Simulation summary

compound	space group	system	functional	result
monoclinic C2H8Cl2CuN4	C2/c, no. 15	(100) facet, outermost layer CuNCl, subsurface N, from the bulk band edges	r2SCAN+rVV10	CBM depth below vacuum 5.32 eV
Mg2Cd2Te3Se	C2	F on Te's site, site 2a at 0 0.26 0	r2SCAN+rVV10 with HSE06 band edges	E(−/+) - E_VBM 1.56 eV; E_CBM - E(−/+) 0.76 eV